RPBE//rev-vdW-DF2 run on Rh(hfac)(CO)2 adsorbed on Rh(111) precovered with 10.2 Si per nm², 1.57 nm² cell, hfac: hexafluoroacetylacetonate (remark: the same calculation in rev-vdW-DF2 missed its lab check on clean surfaces; the surface itself rearranges) finished: adsorption energy (negative if bound) = -1.07 eV
CCSD(T)//ωB97X-D3(BJ) run on gas-phase proton-transfer reaction SiBr3F + HF → SiBr2F2 + HBr (remark: the same calculation in ωB97M-V missed its lab check on activation energies; its basis overbinds saddles with such heavy atoms, so the barrier is probably too low) finished: activation enthalpy at 298 K (from separated reactants, singlet path) = 116.8 kJ/mol
optB88-vdW on rev-vdW-DF2 geometries run on clean NiAl(110) surface, ordered monolayer of the phosphonic acid C8H19O3P (R-PO(OH)2 → RPO3* + H2, R = octyl), surface density 4.33 molecules per nm², 1 in each cell (remark: not checked against measurements; noisy by about 0.05 eV) finished: work function of the uncoated surface = 4.91 eV
r2SCAN+rVV10 run on antipolar orthorhombic (Pbca) Hf0.5Zr0.5O2 with Y on 12.5% of the cation sites and F on 6.25% of the anion sites, stress-free, one quasi-random Hf14Zr14Y4O60F4 cell (remark: not checked against measurements) finished: shortest edge of the pseudocubic cell = 5.056 Å, middle edge of the pseudocubic cell = 5.120 Å, longest edge of the pseudocubic cell = 5.267 Å